PdSi (space group F4̄3m) by RPA@r²SCAN → energy of formation 0.13 eV/atom; vs expt.: PdSi (Pnma): formation enthalpy = -54 kJ/mol
Hf3Te2Se (space group R32) by HSE06 → energy of formation -0.97 eV/atom
Na₂ZnSiS₄ (space group Pc) by PBEsol → energy of formation -0.96 eV/atom
Co₄CuPt₃ (space group Cm) by MS-B86bl (remark: doubtful: it includes the strain energy of another functional's geometry) → energy of formation -0.07 eV/atom
Mn₂B₂Sn (space group Cmmm) by PET-OMat-S (machine-learned potential) → energy of formation -0.10 eV/atom
PbPtN (space group P4₂/mmc) by r2SCAN → energy of formation 0.30 eV/atom
CrPt₆Al (space group P4/mmm) by MACE-MPA-0 (machine-learned potential) → energy of formation -0.47 eV/atom
RaSnCl₆ (space group R3̄) by MS1 → energy of formation -1.61 eV/atom
Ca₂Ta₂O₇ (space group C2/m) by WC (remark: doubtful: it includes the strain energy of another functional's geometry) → energy of formation -3.15 eV/atom
AgScSiSe4 (space group I-4) by PBEsol → energy of formation -0.69 eV/atom
YSc₂SnC (space group P4/mmm) by vdW-DF2 → energy of formation -0.73 eV/atom
Sc₆HfZr (space group Pmm2) by r2SCAN → energy of formation 0.01 eV/atom
Ru₂In₃Pb (space group Pmma) by HSE06 (remark: doubtful: it includes the strain energy of another functional's geometry) → energy of formation -0.03 eV/atom
ScSe₃ (space group Cmcm) by r²SCAN+D3(BJ) → energy of formation -1.17 eV/atom
TiZr₂Se₃Te₂S (space group Cm) by HSE06+D3(BJ) (remark: doubtful: it includes the strain energy of another functional's geometry) → energy of formation -1.29 eV/atom
BaInO₃ (space group Pm3̄m) by TPSS → energy of formation -1.82 eV/atom